Formula & Symmetry & Case & Functional & Remark & Result \\
\hline
ion-pair production in the gas phase (e + GaCl(OH$_{2}$) → H$_{2}$O⁺ + GaCl⁻ + e) & - & - & r²SCAN-D4//ωB97X-D3(BJ) & not checked against measurements & E$_{th}$ (thermochemical, 0 K) 12.35 eV \\
NiCl$_{2}$ (10$\bar{1}$4) & - & ligand transfer Cl* + Si(CH3)3(NMe2) → NMe2* + SiCl(CH3)3, which hands NMe2 to a top Ni atom (originally bonded to 5 Cl), 1.44 nm² slab cell & RPBE//r²SCAN+rVV10 & r2SCAN+rVV10 missed its lab check on barriers; includes a rearrangement after desorption; its electronic state is in doubt & effective activation energy E$_{a}$,eff (largest uphill climb from any state to a later one, desorption included) 1.91 eV \\
rutile TiO$_{2}$/ZrO$_{2}$ (110) superlattice & - & 1 and 1 cation planes in turn, stress-free, space group Pc, the ideal rutile cell's axes a ≤ b, single domain at 0 K and fixed strain & LDA & the same calculation in r2SCAN+rVV10 missed its lab check; the cell is polar, so this may be a frozen ferroelectric's response; undoped rutile TiO2 comes out much too soft & smallest eigenvalue of the static dielectric tensor 32.2; intermediate principal component of the diagonalized static dielectric tensor 52.8; highest principal value of the static permittivity tensor 153 \\
cubic platinum dialuminide (PtAl$_{2}$) & #225 & C1 (fluorite) structure, fully relaxed tensile deformation in the [111] direction & RPBE & past the first instability in r2SCAN & true stress at 32.5% tensile strain 15.3 GPa; true stress at 35% tensile strain 15.0 GPa; true stress at 37.5% tensile strain 13.9 GPa \\
fluorinated ($\bar{1}$11) facet of m-HfO$_{2}$ carrying 18.3 F per nm² & - & one impact of a neutral 35 eV Ar atom, incident along the normal, aimed at a point 0.1 Å from the middle of the widest gap between the top atoms, on a line that passes 1.73 Å from F 1.0 Å above the top and 1.85 Å from F 0.3 Å above the top, slab at 0 K, depths below the host's highest atom, negative above it & r²SCAN molecular dynamics & one trajectory, not a mean & slab kinetic energy at 118.2 fs 9.73 eV; slab kinetic energy at 202.2 fs 9.85 eV \\
amorphous multicomponent oxide with In, Ga and Zn cations in a mole ratio of 5:1:6 & - & O atom (bonded to 2 In and 3 Zn at 2.04 to 2.43 Å), quenched sample no. 4, free of defects & r²SCAN with semicore states & such values missed their lab check; a learned potential made the glass & ¹⁷O NMR quadrupolar coupling parameter C_Q 1.45 MHz \\
Cu monomer on the bare TiN(111) surface with Ti termination & - & - & RPBE & the same calculation in r2SCAN+rVV10 missed its lab check on barriers; the program warned about an electronic state; the slab's magnetism may be an artefact & minimum activation energy for surface diffusion by hopping 0.097 eV \\
amorphous-phase SiO$_{2}$ & - & reaction Si-O + NH3 → Si-NH2 + H-O of one molecule with one Si-O bond, for one representative 1.63 Å Si–O bond, attacked Si coordinated by 4 O, leaving O by 2 Si, Si–O–Si angle 126° & transition-state theory on r²SCAN+rVV10 & not checked against measurements; a learned potential made the glass; other bonds change too; may be several orders of magnitude too high; no tunnelling or back reaction & log10 of the rate in s⁻¹, normalized per bond, at the equilibrium gas loading for 1 bar and 25 °C -24.8 \\
single Co adatom on bare CoSi2(111), ending in a Si-Co-Si trilayer & - & - & RPBE & the same calculation in r2SCAN+rVV10 missed its lab check on metal adatoms & adsorption energy relative to the free atom (negative = bound) -4.875 eV \\
gaseous GeH2FCl & - & name: chlorofluorogermane & r²SCAN-D4//ωB97X-D3(BJ) & not checked against measurements & IE_ad 11.38 eV; adiabatic electron affinity (AEA) 0.75 eV; VDE (anion) 2.86 eV \\
gas-phase reaction ZrCl3(NHtBu) → ZrCl3(NH2) + Me2C=CH2 & - & - & PBE0-D3(BJ) & not checked against measurements & ΔH‡_298K for a single step 253.3 kJ/mol; ΔS^‡ for one step at 298 K, 1 bar 20 J/(mol K) \\
amorphous In-Ga oxide (In:Ga = 1:5) & - & O atom (bonded to 1 In and 2 Ga; to 2 In and 1 Ga without the defect; 3.92 Å from the defect) at an O vacancy holding one H (charge -1; as H on metal; the missing O was bonded to 3 Ga; nearest metals Ga at 2.1 Å, Ga at 2.2 Å, Ga at 2.3 Å, Ga at 3.1 Å and Ga at 3.7 Å) & LAK on r²SCAN geometries & such values missed their lab check; a learned potential made the glass; metals trap two of the electrons, and in HSE06 such forms are almost never as stable as charge +1; includes a lasting rearrangement of the glass & ¹⁷O NMR quadrupolar coupling parameter C_Q 5.02 MHz \\